First-principles data

Formula, Symmetry, Case, Functional, Result
Cl2 Sc1 Y1, P2/m, "freestanding sheet, 2 layers", DFT (LDA), density of states within about 0.2 eV of the Fermi level 1.081 states/eV per atom
HfSeTe, P3m1, -, LDA+SOC, density of states within about 0.2 eV of the Fermi level 0.260 states/eV per atom; mean Fermi velocity 4.267 10⁵ m/s